- CsRbCd2F6 (space group Fm-3m): rSCAN (remark: doubtful: it includes the strain energy of another functional's geometry) energy of mixing ΔE_mix (reference states: CsCdF3 and RbCdF3, both in space group Pm-3m) 1.399 meV atom⁻¹